CH3C(CH2)O* → CH3C(CH)O* + H* on Mo(110) by RPBE//rev-vdW-DF2 (remark: not checked against measurements) => ΔE_rxn (species adsorbed separately) -0.38 eV